Task: estimate the GLLB-SC result for ZnMgSeTe in R3m, no. 160.
Answer: average electron effective mass 0.15 m₀

Q: What does DFT-r2SCAN give for Mg2SeTe in R-3m, no. 166?
A: The average electron effective mass is 0.26 m₀.

Task: estimate the BLYP result for RbKNaSb in P63mc.
Answer: average electron effective mass 0.11 m₀

Q: What does TM give for TiGe2O6 in P-31m, no. 162?
A: The average electron effective mass is 1.25 m₀.

Task: estimate the DFT-r2SCAN result for YLuPAsO8 in I-4m2.
Answer: average electron effective mass 0.56 m₀

Q: What does DFT (LDA) give for Pb2ScNaO6 in R3, no. 146?
A: The average electron effective mass is 0.40 m₀.

Task: estimate the r2SCAN-L result for ScLiTe2 in R-3m, no. 166.
Answer: average electron effective mass 0.57 m₀

Q: What does r2SCAN+D4 give for InAgCa2Te4 in I-42m, no. 121?
A: The average electron effective mass is 0.22 m₀.

Q: What does DFT-PBEsol give for Sc2OSeF2 in R-3m, no. 166?
A: The average electron effective mass is 1.26 m₀.

Task: estimate the DFT-PBEsol result for Li5PSe in P4/mmm, no. 123.
Answer: average electron effective mass 0.47 m₀

Q: What does DFT-r2SCAN give for Sc4Pb3O9 in R-3, no. 148?
A: The average electron effective mass is 0.42 m₀.

Task: estimate the DFT-PBEsol result for Cd3MgSeTe3 in R3m, no. 160.
Answer: average electron effective mass 0.08 m₀

Q: What does r2SCAN+D3(BJ) give for CuYSe2 in P2/m, no. 10?
A: The average electron effective mass is 0.35 m₀.

Q: What does DFT-PBEsol give for ZnMgSi2Sb2P2 in C2, no. 5?
A: The average electron effective mass is 0.17 m₀.

Q: What does MGGAC give for CsNO2 in Cm (remark: doubtful)?
A: The average electron effective mass is 6.22 m₀.

Task: estimate the DFT-r2SCAN result for CaAl2C2 in P-3m1.
Answer: average electron effective mass 0.39 m₀